DFT results

Compound  Symmetry  Method  Specific surface energy [J/m²]
hexagonal Be4Ge4Hf3Sc(11-20) slab  P-6m2, #187  DFT (PBEsol)  2.23
rhombohedral GePbSn2Te4(11-20) slab  R3m, #160  r2SCAN+rVV10  0.43